With DFT-r2SCAN, we obtain for a trigonal Ag2BiPSr2(11-20) slab in P3m1 (4.6 Å slab) (remark: doubtful: it includes the strain energy of another functional's geometry) a surface energy σ of 0.60 J/m2. With v2-sregTM, we obtain for neutral antisite Y on the In sublattice in hexagonal In2RhY6 in P-62m (periodic cell with 27 atoms) an average DOS within approximately ±0.4 eV of the Fermi level of 1.306 states/eV per atom.